First-principles data

Within r2SCAN+rVV10, the reaction SiH3CH3(g) → SiH3* + CH3* (dissociative adsorption) at the two atoms of one dimer (bare Ge and bare Ge) on Cl-terminated Ge(001)-(2×1) except at the reaction site (2.56 nm² supercell) is found to have a transition-state interatomic distance of the Si–Ge bond made in the reaction of 2.70 Å, a transition-state interatomic distance of the C–Ge bond made in the reaction of 2.16 Å, a transition-state interatomic distance of the Si–C bond broken in the reaction of 2.17 Å and a minimum possible magnitude of the imaginary frequency at the saddle point of 247 cm-1.